First-principles data

[DFT (r2SCAN)] ZnPd₅ in No. 189: volume = 14.7 Å³ per atom
[DFT-LDA] Pt₄SSe₅Te₂ in No. 156, substitutional iodine on the tellurium site (site 1 of 2), sublattice concentration 1/6: density of states within about 0.4 eV of the Fermi level = 0.338 states/eV per atom
[DFT (r2SCAN)] Sn₄Zn₄AsP₅Sb₂ in No. 1: hole mass (harmonic mean over directions) = 0.117 m_e, energy of mixing from Zn2Sn2As3Sb and Zn2Sn2P3Sb in the C2 structure = -0.479 meV/atom
[DFT (PBEsol)] VKRb₂OF₅ in No. 107, substitutional sodium on the rubidium site, sublattice concentration 1/6 (remark: doubtful: the result may have an error that comes from the set-up or the analysis): mean distance from the doped site to its 12 nearest neighbours = 3.023 Å
[DFT (PBEsol)] YKFr₂Br₆(110) surface in No. 225, 8.2 Å thick film: ionization energy = 6.18 eV
[r2SCAN+rVV10] beta-trisilicon tetranitride in No. 176, substitutional beryllium on the silicon site, sublattice concentration 1/18 (remark: doubtful: the moment doesn't fit the electron count, so bands are partly filled on this k-mesh): net spin moment of the cell = 1.776 μB, largest spin moment on one atom = 0.487 μB
[DFT (PBEsol)] Ta15MoSi8 in Imm2: density of states within about 0.4 eV of the Fermi level = 0.616 states/eV per atom
[SevenNet-l3i5 (machine-learned potential)] Ga₂Hf₈C₃N₃ in No. 164, neutral antisite gallium on the carbon sublattice (site 1 of 2), 48-site supercell, all Δμ = 0 relative to the elemental phases: formation energy = 3.77 eV